First-principles data

With r²SCAN, we obtain for wurtz-stannite ZnCu2SiS4 (remark: without LO-TO splitting) a highest zone-center phonon of 516 cm⁻¹. Calculations on In3GaP2As2 (Amm2) (+3.38% shear strain between [100] and [010]) with GGA-PBEsol (remark: doubtful: the differences between the cells may be largely numerical noise or rounding; without LO-TO splitting) yield a highest zone-center phonon of 324 cm⁻¹. Calculations on ScZr2Si (I-4m2) (on the lattice of ScZr2Al) with r²SCAN (remark: without LO-TO splitting) yield a highest zone-center phonon of 241 cm⁻¹. With GGA-PBEsol, we obtain for SrAu2Ga (R-3m) (remark: without LO-TO splitting) a highest zone-center phonon of 171 cm⁻¹.